compound & space group & functional & CBM effective mass [m₀] & experiment \\
\hline
K$_{3}$Al$_{2}$P$_{3}$ & P2$_{1}$/m & r2SCAN+rVV10 & 1.10 & - \\
PrH2Br & R-3m & r2SCAN+rVV10 & 0.86 & - \\
Ca$_{5}$(BO$_{3}$)$_{3}$F & Cm & DFT (r2SCAN) & 0.62 & - \\
CaMgSi & P21/m & DFT (r2SCAN) & 0.24 & - \\
Sb$_{2}$Te$_{2}$S & R$\bar{3}$m & HSE06 with spin–orbit coupling & 0.07 & - \\
CuMn2InSe4 & I-42m & r2SCAN+rVV10 & 0.26 & - \\
Li$_{3}$CuTe$_{2}$ & Ibam & DFT (r2SCAN) & 0.75 & - \\
Cs$_{2}$BiPuO$_{6}$ & Fm$\bar{3}$m & DFT (r2SCAN) & 17.00 & - \\
C$_{24}$H$_{36}$N$_{2}$O$_{4}$S$_{2}$ & P$\bar{1}$ & r2SCAN+rVV10 & 3.70 & - \\
gallium(I) bromide & C2/m & r2SCAN+rVV10 & 0.48 & - \\
KNaCuBr3 & P21/m & r2SCAN+rVV10 & 0.47 & - \\
C14H13NO6 & P-1 & r2SCAN+rVV10 & 40.00 & - \\
C$_{20}$H$_{18}$F$_{4}$N$_{2}$NiO$_{6}$ & P$\bar{1}$ & r2SCAN+rVV10 & 4.80 & - \\
keatite (silica) & P4$_{3}$2$_{1}$2 & DFT (r2SCAN) & 0.54 & SiO2 (amorphous): electron mass = 0.5 m_e (film, tunnelling effective mass, thermally grown thin oxide, Fowler-Nordheim tunnelling) \\
Ba$_{4}$VN$_{4}$ & P$\bar{1}$ & DFT (r2SCAN) & 0.80 & - \\
SrPd$_{3}$Hf$_{4}$O$_{12}$ & Im$\bar{3}$ & DFT (r2SCAN) & 1.50 & - \\